Simulation summary

| crystal | system | theory | remark | result |
|---|---|---|---|---|
| the gas-phase reaction RuCl2(CO)3 → RuCl2(CO)2 + CO | - | r²SCAN-D4//PBE0-D3(BJ) | not checked against measurements | ΔHr(T = 298 K) 145.2 kJ/mol |
| aqueous-phase attack of the OH⁻ ion that cleaves the Si–N bond of SiF₃-NHSiH₃ (a cluster representing silicon nitride) | 1 M etchant, 3 more waters treated explicitly, associative channel | PBE0-D3(BJ)/SMD//B3LYP-D4 | this method missed its lab check | ΔG_TS4 relative to the sum of the isolated reactants (Si-N scission, T = 25 °C) -34.2 kJ/mol; Gibbs free energy of the product complex relative to the separated reactants at 25 °C -86.8 kJ/mol |
| dissociative electron attachment to gas-phase OsI₃ yielding I⁻ and OsI₂ | - | ωB97M-V//ωB97X-D3(BJ) | not checked against measurements | thermochemical reaction threshold ΔE(0 K) -1.14 eV |
| slab model of the tetragonal ZrO₂ (112) surface (P42/nmc, free-standing, 3 cation layers) | indexing cell: 3.6 × 3.6 × 5.2 Å, adsorbates: none, symmetry: constrained | PBEsol on r²SCAN+rVV10 geometries | not checked against measurements | relative energy of the parent bulk polymorph, referenced to bulk monoclinic P21/c 78.7 meV per cation |